Formula & Symmetry & System & Functional & Result \\
\hline
Ga$_2$B$_2$N$_3$Sb & R3m & - & rev-vdW-DF2 & density of states within about 0.4 eV of the Fermi level 0.108 states/eV per atom \\
V$_3$Mo$_3$Sn$_2$ & R32 & 1:1 superlattice & TPSS & density of states within about 0.4 eV of the Fermi level 0.578 states/eV per atom \\
ζ-Fe2N-type ditungsten carbide & - & - & DFT-HSE06 & density of states within about 0.4 eV of the Fermi level 0.375 states/eV per atom \\
Sc2TaNbN4 & P3m1 & 3 + 3 superlattice & DFT-PBEsol & density of states within about 0.4 eV of the Fermi level 0.104 states/eV per atom \\
AuAlSn & P4$_2$/mmc & 1:1 superlattice & DFT-HSE06 & density of states within about 0.4 eV of the Fermi level 0.231 states/eV per atom \\
HgSbAs & R3m & - & DFT-PBEsol & density of states within about 0.4 eV of the Fermi level 0.319 states/eV per atom \\
SnPbTe$_2$ & P$\bar{3}$m1 & 1:1 superlattice & DFT-HSE06 & density of states within about 0.4 eV of the Fermi level 0.089 states/eV per atom \\
La4PTeSe2 & P2/m & - & DFT-PBEsol & density of states within about 0.4 eV of the Fermi level 0.469 states/eV per atom \\
LiIrNiGa & F$\bar{4}$3m & - & M11-L & density of states within about 0.4 eV of the Fermi level 0.302 states/eV per atom \\
Pt$_5$Ru & Cmmm & - & revTPSS & density of states within about 0.4 eV of the Fermi level 1.460 states/eV per atom \\
Pt$_2$Mg$_3$Ag$_3$ & R$\bar{3}$m & 1:1 superlattice & rSCAN & density of states within about 0.4 eV of the Fermi level 0.343 states/eV per atom \\
TiNbCo4 & F-43m & 1 + 1 superlattice & MS2 & density of states within about 0.4 eV of the Fermi level 1.109 states/eV per atom; spin polarisation near the Fermi level 11.50 %; largest spin moment on one atom 1.010 μB \\